AgBiPCl, sheet, -1% biaxial strain in its plane by HSEsol (remark: doubtful) => E_vac − E_CBM 3.59 eV
ScInSe2Te, 2D form by DFT-r2SCAN (remark: doubtful) => E_vac − E_CBM 4.73 eV
BiAsSeTe2, 2D form by DFT-HSE06 => E_vac − E_CBM 4.37 eV
Al4TeSe2S, 2D form, ΔL/L_0 = +4% along the in-plane direction orthogonal to a shortest lattice vector, other dimensions clamped by PBEsol+D3 (remark: doubtful) => E_vac − E_CBM 3.99 eV